Calculated properties

PBEsol run on SiC (P3m1), neutral C vacancy (site 2 of 3), 24-atom cell, C-rich (remark: doubtful: it includes the strain energy of another functional's geometry) finished: defect formation energy = 2.83 eV
r2SCAN run on Cd8S4Se3Te (Pm), neutral Se vacancy (site 1 of 3), 32-atom cell, from the pure elements (remark: doubtful: it includes the strain energy of another functional's geometry) finished: defect formation energy = 3.41 eV
PBEsol run on Ni2Co3Si10 (C2/m, no. 12), neutral vacant Si site (Vac_Si) (site 3 of 5), 45-atom cell, from the pure elements finished: defect formation energy = 1.81 eV
LDA run on gamma-Ni, neutral C interstitial defect (C_i), 27-atom cell, from the pure elements finished: defect formation energy = 0.80 eV
PET-OMAD-S (machine-learned potential) run on Mo3NbS8 (P-6m2, no. 187), neutral vacant Mo site (Vac_Mo) (site 1 of 2), 36-atom cell, from the pure elements (remark: doubtful: it includes the strain energy of another functional's geometry) finished: defect formation energy = 6.51 eV
PBEsol run on ZrCo2 (Fd-3m), neutral Co vacancy, 24-atom cell, Zr-rich finished: defect formation energy = 1.99 eV
LDA run on W2Mo2Se7Te (P3m1), neutral Se vacancy (site 5 of 7), 36-atom cell, from the pure elements (remark: doubtful: it includes the strain energy of another functional's geometry) finished: defect formation energy = 3.38 eV
PBEsol run on TiSSe, neutral S-on-Se antisite in a sheet, 36-atom cell, from the pure elements finished: defect formation energy = -0.32 eV
LDA run on MoZrS4 (P-6m2, no. 187), neutral vacant S site (Vac_S) (next to 3 Zr), 24-atom cell, from the pure elements (remark: doubtful: it includes the strain energy of another functional's geometry) finished: defect formation energy = 2.76 eV
MACE-MPA-0 (machine-learned potential) run on Sn3TiO8 (Cmmm, no. 65), neutral vacant Sn site (Vac_Sn) (site 2 of 2), 24-atom cell, from the pure elements finished: defect formation energy = 11.05 eV
PBE+D3(BJ) run on AlIn2P2As (P3m1, no. 156), neutral P on the In site (P_In) (next to 3 As and 1 P), 24-atom cell, from the pure elements (remark: doubtful: it includes the strain energy of another functional's geometry) finished: defect formation energy = 1.85 eV
LDA run on AsPTe3, neutral P vacancy in a sheet, 30-atom cell, from the pure elements (remark: doubtful) finished: defect formation energy = 1.60 eV